{"formula": "aqueous [FeCl3(H2O)3] complex", "case": "high-spin octahedral, S = 5/2", "xc": "ωB97M-V/SMD//B3LYP-D4 with 12 explicit outer waters", "combined IAO charge of all outer-sphere H2O molecules [e]": 0.31}
{"formula": "aqueous [Cr(H3SiO4)(H2O)5]²⁺", "case": "octahedral, quartet, ligand bound by 1 O, protonated at O ×3; ligand, in any protonation state: silicate", "xc": "ωB97M-V/SMD//B3LYP-D4 with 12 explicit outer waters", "combined IAO charge of all outer-sphere H2O molecules [e]": 0.76}
{"formula": "aqueous [Zn(C6H6O7)(H2O)3] complex", "case": "octahedral, singlet, ligand bound by 1 alcohol OH and 2 carboxyl O, protonated at carboxyl O and coordinated alcohol O; ligand, in any protonation state: citrate", "xc": "ωB97M-V/SMD//B3LYP-D4 with 12 explicit outer waters", "combined IAO charge of all outer-sphere H2O molecules [e]": 0.10}
{"formula": "[Ta(C2H3O2)(OH)5]− in water", "case": "octahedral, singlet, ligand bound by 1 carboxyl O; ligand, in any protonation state: acetate", "xc": "ωB97M-V/SMD//B3LYP-D4 with 12 explicit outer waters", "combined IAO charge of all outer-sphere H2O molecules [e]": -0.22}
{"formula": "[Y(NO3)(H2O)7]²⁺ in aqueous solution", "case": "dodecahedral, singlet, ligand bound by 1 O; ligand, in any protonation state: nitrate", "xc": "ωB97M-V/SMD//B3LYP-D4 with 12 explicit outer waters", "combined IAO charge of all outer-sphere H2O molecules [e]": 0.71}
{"formula": "aqueous [MoO2(H2PO4)(OH)(H2O)2] complex", "case": "octahedral, singlet, ligand bound by 1 phosphoryl O, protonated at phosphoryl O ×2; ligand, in any protonation state: phosphate", "xc": "ωB97M-V/SMD//B3LYP-D4 with 12 explicit outer waters", "combined IAO charge of all outer-sphere H2O molecules [e]": 0.27}
{"formula": "[MoCl(OH)5]²⁻ in aqueous solution", "case": "triplet state, octahedral geometry", "xc": "ωB97M-V/SMD//B3LYP-D4 with 12 explicit outer waters", "combined IAO charge of all outer-sphere H2O molecules [e]": -0.68}
{"formula": "aqueous [Zr(HPO4)(OH)3(H2O)2]⁻", "case": "octahedral, singlet, ligand bound by 1 phosphoryl O, protonated at phosphoryl O; ligand, in any protonation state: phosphate", "xc": "ωB97M-V/SMD//B3LYP-D4 with 12 explicit outer waters", "combined IAO charge of all outer-sphere H2O molecules [e]": -0.08}